First-principles data

- monoclinic ReMn3O6 (No. 7): r2SCAN density 6.91 g/cm³, energy above competing phases 102 meV/atom, states at Fermi level 0.05 per eV per atom
- tetragonal ScCuRa2O4 (No. 123), (001) surface plane: r2SCAN (remark: may be polar) surface energy 1.41 J/m2
- monoclinic NiY5S4 (No. 12): r2SCAN magnetic moment 0.00 μB/atom
- monoclinic TiRb2Si6O15 (No. 9), (111) surface plane: r2SCAN (remark: may be polar) surface energy 1.35 J/m2